{"formula": "tetragonal Na₅Fe₄O₈", "sg": "#81", "xc": "r2SCAN meta-GGA", "E_form [eV/atom]": -1.6}